First-principles data

We ran r2SCAN+rVV10 on the copper nitride CuN3 (space group I4_1/amd, #141) and found that its calculated density is 3.85 g cm⁻³, its formation energy with respect to competing phases is 598 meV atom⁻¹ and its cohesive energy is 4.07 eV/atom. Experiment gives CuN3 (tetragonal, I41/a) a density of 3.26 g/cm³ (298 K).

We ran r2SCAN+rVV10 on the mercury indium selenide Hg3In2Se6 (space group C2, #5) and found that its calculated density is 6.97 g cm⁻³, its formation energy with respect to competing phases is 7 meV atom⁻¹ and its cohesive energy is 2.61 eV/atom.

When the magnesium zirconium nitride MgZr4N5 (space group I4/m, #87) is calculated with DFT-r2SCAN, the calculated density is 6.49 g cm⁻³, the formation energy with respect to competing phases is 13 meV atom⁻¹, the cohesive energy is 6.66 eV/atom and the density of states at the Fermi energy is 0.21 per eV per atom.

We ran DFT-HSE06 on the strontium gallium nitride Sr2GaN (space group Pnma, #62) and found that its calculated density is 4.40 g cm⁻³ and its formation energy with respect to competing phases is 50 meV atom⁻¹.

When wolframite-type MnMoO4 (space group P2/c, #13) is calculated with r2SCAN+rVV10, the calculated density is 5.38 g cm⁻³, the formation energy with respect to competing phases is -75 meV atom⁻¹ and the cohesive energy is 5.67 eV/atom. Experimentally, MnMoO4 (α, C2/m) has a density of 4.05 g/cm³ (297 K, pycnometry).

When KAg2 intermetallic (space group P6_3/mmc, #194) is calculated with DFT-r2SCAN, the calculated density is 5.86 g cm⁻³, the formation energy with respect to competing phases is 14 meV atom⁻¹, the cohesive energy is 2.18 eV/atom and the density of states at the Fermi energy is 0.25 per eV per atom.

When ordered Sn0.5Si0.5Se (space group Pmc2_1, #26) is calculated with optB86b-vdW, the calculated density is 5.27 g cm⁻³ and the formation energy with respect to competing phases is 137 meV atom⁻¹.

We ran r2SCAN+rVV10 on Li2CaTiO4 (space group I-42m) and found that its calculated density is 3.14 g cm⁻³, its formation energy with respect to competing phases is 35 meV atom⁻¹ and its cohesive energy is 5.69 eV/atom.

When GdPtZn2 intermetallic (space group Cmcm, #63) is calculated with DFT-r2SCAN, the calculated density is 10.85 g cm⁻³, the formation energy with respect to competing phases is 29 meV atom⁻¹, the cohesive energy is 3.91 eV/atom and the density of states at the Fermi energy is 0.56 per eV per atom.

When tuite (Ca3(PO4)2) is calculated with DFT-r2SCAN, the calculated density is 3.48 g cm⁻³, the formation energy with respect to competing phases is 15 meV atom⁻¹ and the cohesive energy is 5.87 eV/atom. Measurements on it find a density of 3.447 g/cm³ (γ (tuite), polycrystal, natural mineral, X-ray density for ideal composition, synchrotron X-ray diffraction). Measurements on Ca3(PO4)2 (phase not stated) find a cohesive energy of 7278 kJ/mol (298 K, standard enthalpy of atomisation).

When tetragonal double perovskite Sr2GaSbO6 is calculated with r2SCAN+rVV10, the calculated density is 6.36 g cm⁻³, the formation energy with respect to competing phases is -37 meV atom⁻¹ and the cohesive energy is 5.23 eV/atom. When it is measured, the density is 6.22 g/cm³ (tetragonal).

When the palladium boride Pd5B (space group C2/m, #12) is calculated with DFT-r2SCAN, the calculated density is 10.84 g cm⁻³, the formation energy with respect to competing phases is 8 meV atom⁻¹, the cohesive energy is 4.67 eV/atom and the density of states at the Fermi energy is 0.31 per eV per atom.

When V2SiO5 (space group P-1, #2) is calculated with DFT-r2SCAN, the calculated density is 4.21 g cm⁻³, the formation energy with respect to competing phases is 19 meV atom⁻¹ and the cohesive energy is 6.30 eV/atom.

We ran DFT-r2SCAN on the copper boride Cu64B (space group Fm-3m, #225) (NSP calculation) and found that its calculated density is 9.12 g cm⁻³, its cohesive energy is 3.90 eV/atom and its density of states at the Fermi energy is 0.277 per eV per atom.

When Mg3Pd intermetallic (space group P6_3cm, #185) is calculated with DFT-r2SCAN, the calculated density is 3.90 g cm⁻³, the formation energy with respect to competing phases is 3 meV atom⁻¹, the cohesive energy is 2.73 eV/atom and the density of states at the Fermi energy is 0.45 per eV per atom.

When fcc Nd (space group Fm-3m, #225) (NSP calculation) is calculated with DFT-r2SCAN, the calculated density is 6.74 g cm⁻³ and the density of states at the Fermi energy is 1.299 per eV per atom. In experiments on Nd (P63/mmc), the density is 7.008 g/cm³ (298 K).